When Ti on Zr's site next to Y on Zr's site in monoclinic ZrO2 in P21/c (charge 0, spin 1/2, about C1 symmetry, nucleus: Zr with 7 O at 2.01 to 2.35 Å, 2.19 Å from the atom with the most spin) is calculated with hybrid DFT (HSE06) (remark: a lower, rearranged state exists; the isotropic part lacks core polarization), the axial hyperfine parameter b of ⁹¹Zr (defined by A∥ = a + 2b) is -0.72 MHz.